First-principles data

We ran r2SCAN+rVV10 on F adsorbed on clean HfN(100), coverage 9.8 nm⁻² (0.81 nm² cell) (remark: a rebuilt layer, which a real surface needn't reach; from a provisional projection; r2SCAN+rVV10's magnetism here may be an artefact) and found that its average F–Hf ICOHP of added F bonded to 2 Hf is -4.34 eV and its mean fluorine–hafnium bond order (ICOBI) for added fluorine bound to 2 Hf is 0.44.